| crystal | case | theory | remark | energy of the transition state less that on the clean surface, both relative to the gas [eV] |
|---|---|---|---|---|
| the reaction SiH2I2* → SiH2I* + I* on Si-terminated NbSi2(10-12) precovered with 7.8 CH3O per nm² | 1.53 nm² cell | rev-vdW-DF2 | this method missed its lab check on clean surfaces' barriers; the saddle has no imaginary mode on a rigid slab; the surface itself rearranges; the layer rearranges into a higher form than its reference, and a lower one may exist; it binds differently on the clean surface | 4.02 |
| SiH2I2* → SiH2I* + I* step on Si-terminated CoSi2(111) at a 1,4-diisopropyl-1,4-diazabutadiene (iPr-dad) precoverage of 0.7 nm⁻² | 1.49 nm² cell, iPr-dad: 1,4-diisopropyl-1,4-diazabutadiene | optB88-vdW//rev-vdW-DF2 | the same calculation in rev-vdW-DF2 missed its lab check on clean surfaces' barriers; DFT didn't follow the whole path; the clean surface's cell may differ in width | -0.03 |